r2SCAN meta-GGA gives Cr on Si's site in IrSi in Pnma (rich limits set by the pure elements or spontaneous vacancies, ignoring other compounds) (remark: not checked against measurements) a solution energy (Ir-rich, Cr from bulk Cr) of 0.94 eV and a solution energy (Si-rich, Cr from bulk Cr) of 2.41 eV.